[r²SCAN] SnRe2O6 (P4_2/mnm), NSP calculation: calculated density = 9.59 g cm⁻³, E_coh = 5.37 eV atom⁻¹, electronic density of states at the Fermi level N(E_F) = 0.188 per eV per atom